Simulation summary

sapphire (aluminum(III) oxide), platinum replacing aluminum, charge -1, spin 1, about C3 symmetry, nucleus: O with 3 Al at 1.79 to 1.92 Å and 1 Pt at 2.09 Å, 2.09 Å from the atom with the most spin, mean of 3 alike | DD-PBE0 on HSE06 geometries | isotropic ¹⁷O hyperfine coupling a: -33.9 MHz | axial ¹⁷O hyperfine coupling b (A∥ = a + 2b): -8.45 MHz | quadrupole coupling eQVzz/h of ¹⁷O: 2.39 MHz | net spin on the atom (in its Voronoi cell): 0.092 electrons
monoclinic HfO2 (P21/c), Si on Hf's site next to interstitial H, net spin 0 μB at charge +1 and 1 μB at charge 0 | HSE06 (remark: one charge is never the lowest (negative U); one vibration describes it poorly; the host also self-traps holes; from an extrapolated curve; such barriers missed their lab check, and real ones can be far lower) | Marcus capture barrier (hole capture at charge 0): 0.35 eV
antipolar o-HfO<sub>2</sub> (Pbca) with uncompensated V_O on 3.12% of O sites, clamped to the polar phase's (001) plane at -2% biaxial strain, in its own lowest orientation, Hf32O62 cell | PBEsol (remark: not checked against measurements) | shortest edge of the pseudocubic cell: 4.914 Å | middle edge of the pseudocubic cell: 5.123 Å | longest edge of the pseudocubic cell: 5.219 Å
Ir(111) with 0.25 ML of O in fcc hollows, (2×2), band of the Ir-H stretch of IrH bonded to 9 Ir (one mode per cell) at the reacting site after the step Pt(MeCp)Me3 → C9H15Pt* + H* (Pt(MeCp)Me3 dissociates at a C-H bond of the ring's methyl), 1.0 nm² cell | r2SCAN+rVV10 (remark: the product may have lower forms) | mean length of the stretching bonds: 1.592 Å | Cartesian force constant between the bond's two atoms (along the bond): 16.5 eV/Å²
CH<sub>3</sub>O adsorbed on the Rh(111) surface with 1.3 preadsorbed acetylacetonate ligands per nm², 1.57 nm² cell, acac: acetylacetonate | rev-vdW-DF2 | shortest bond from adsorbate O to surface Rh: 2.12 Å | C-H bond length within the adsorbate: 1.10 Å | C-O bond length within the adsorbate: 1.43 Å
rutile (titanium(IV) oxide), iron replacing titanium | HSE06 (remark: this method missed its lab check on levels) | zero phonon line (hole capture at charge -2): 2.60 eV | relaxation energy (hole capture at charge -2): 0.82 eV | mean phonon energy (hole capture at charge -2): 78 meV | lower bound on the Huang Rhys factor (hole capture at charge -2): 10.5 | classical barrier to nonradiative capture (hole capture at charge -2): 0.95 eV | emission peak if radiative (hole capture at charge -2): 1.77 eV
monoclinic zirconium(IV) oxide, silver replacing zirconium, net spin 0 μB at charge +1 and 1 μB at charge 0 | HSE06 (remark: the same atoms are lower as another defect; the spin is unsure; one charge is never the lowest (negative U); the carrier changes its orbital on the way; one vibration describes it poorly; the host also self-traps holes; from an extrapolated curve; such barriers missed their lab check, and real ones can be far lower) | classical capture barrier from the configuration-coordinate curves (hole capture at charge 0): 0.33 eV
alpha-quartz GeO2 (P3121), Hf on Ge's site next to N on O's site, in its lowest form at each charge | r2SCAN (remark: the pair may not be bound; not checked against measurements) | transition level above valence band (+1/0): 1.31 eV | pressure coefficient of the transition level's height above the valence band (+1/0): 40 meV/GPa | pressure coefficient of the transition level's depth below the conduction band (+1/0): 2 meV/GPa
Pca2₁ ZrO<sub>2</sub> with 6.25% La on cation sites and 3.12% F on anion sites, stress-free, one quasi-random Zr30La2O62F2 cell, uniform polarization reversal with the polar and spacer layers swapping roles | HSE06 on r2SCAN+rVV10 geometries | calculated band gap (at the transition state): 5.71 eV
single Mo atom adsorbed on Pt(111) at a biaxial strain of −3% | transition-state theory on r2SCAN+rVV10 (remark: not checked against measurements; functionals disagree on its spin) | rate per path of hopping in the easiest direction (25 °C): 2.2e+10 s⁻¹ | rate per path of hopping in the easiest direction (100 °C): 5.7e+10 s⁻¹
4-atom cobalt cluster on the α-cristobalite SiO<sub>2</sub>(101) surface functionalized with 4.9 NH<sub>2</sub> groups per nm², unreacted with the surface | rev-vdW-DF2 (remark: the same calculation in r2SCAN+rVV10 missed its lab check; may include a change of the surface itself; rests on an intact structure that is metastable against reacting with the surface; the surface is metastable, as it has a lower form; the flat form isn't level) | energy of the heaped or upright form less the flat-lying form: -0.40 eV
Mo at the W Σ3 (111) symmetric tilt GB with [1-10] tilt axis (bcc), most stable site, one solute atom per 0.70 nm² | r2SCAN | shortest Mo-W distance from the solute: 2.69 Å | Bader charge of the Mo solute: 0.17 e | Voronoi volume of the Mo solute: 17.4 Å³